{"formula": "TiTaO₄", "sg": "Cmmm, #65", "case": "(0 1 0) surface plane, 13.5 Å slab", "xc": "r²SCAN+rVV10", "density of states within about 0.2 eV of the Fermi level [states/eV per atom]": 0.343, "spin polarisation near the Fermi level [%]": 80.38, "largest spin moment on one atom [μB]": 0.623}
{"formula": "Bi₂Sb₂Se₃Te₃", "case": "bromine-for-tellurium substitution (site 2 of 3) in a sheet, 1 out of 6", "xc": "PBEsol", "remark": "doubtful", "work function [eV]": 4.61}
{"formula": "Mg₂Zn₃O₅", "sg": "Imm2, #44", "case": "aluminum-for-zinc substitution (site 2 of 2), 1 out of 9", "xc": "PBEsol", "lattice constant a [Å]": 3.235, "lattice constant b [Å]": 16.12, "lattice constant c [Å]": 4.548, "mean distance from the doped site to its 4 nearest neighbours [Å]": 1.804, "change in volume per atom [%]": 0.001}
{"formula": "B2 FeCo", "sg": "Pm3̄m, #221", "case": "(1 1 0) surface plane, 9.9 Å slab", "xc": "PBEsol", "work function [eV]": 4.99}